DFT results

## BaAg5 in P6/mmm
DFT-PBEsol results
bulk resistivity × MFP, c direction: 9.074 10⁻¹⁶ Ω m²

## CaY2SnN in P4/mmm
DFT (r2SCAN) results
bulk resistivity × MFP, c direction: 23.28 10⁻¹⁶ Ω m²

## TiRuPdGa in I-4m2, on the lattice of ZrRuPdGa
DFT-PBEsol results
bulk resistivity × MFP, c direction: 5.898 10⁻¹⁶ Ω m²

## AgSn2 in R-3m
r²SCAN+rVV10 results
bulk resistivity × MFP, c direction: 11.53 10⁻¹⁶ Ω m²

## epsilon-Hf3N2
DFT-PBEsol results
bulk resistivity × MFP, c direction: 16.86 10⁻¹⁶ Ω m²

## Au5Ag in P-62m
DFT (r2SCAN) results
bulk resistivity × MFP, c direction: 9.877 10⁻¹⁶ Ω m²

## Ga3NAs2 in P3m1
DFT-PBEsol results
bulk resistivity × MFP, c direction: 135.1 10⁻¹⁶ Ω m²

## ThCr2Si2-type LaCo2Si2 in I4/mmm
DFT (r2SCAN) results
bulk resistivity × MFP, c direction: 9.095 10⁻¹⁶ Ω m²

## BaAuInGe2 in I4mm, fixed BaAuAlGe2 cell
DFT-PBEsol results
bulk resistivity × MFP, c direction: 24.72 10⁻¹⁶ Ω m²

## YZrTe in P4/nmm
DFT (r2SCAN) results
bulk resistivity × MFP, c direction: 30.72 10⁻¹⁶ Ω m²

## ZrNiGe in P4/nmm
DFT (r2SCAN) results
bulk resistivity × MFP, c direction: 43.11 10⁻¹⁶ Ω m²

## Ti2W2CN in I-4m2
DFT (r2SCAN) results
bulk resistivity × MFP, c direction: 23.64 10⁻¹⁶ Ω m²

## SrLaPt2Ga2 in P-3m1
DFT (r2SCAN) results
bulk resistivity × MFP, c direction: 19.76 10⁻¹⁶ Ω m²

## MgIrP in P-6m2
DFT (r2SCAN) results
bulk resistivity × MFP, c direction: 15.91 10⁻¹⁶ Ω m²

## BaSc2Ag3 in P4/mmm
DFT (r2SCAN) results
bulk resistivity × MFP, c direction: 26.83 10⁻¹⁶ Ω m²

## SrMg2PtIn in I4mm
DFT-PBEsol results
bulk resistivity × MFP, c direction: 11.81 10⁻¹⁶ Ω m²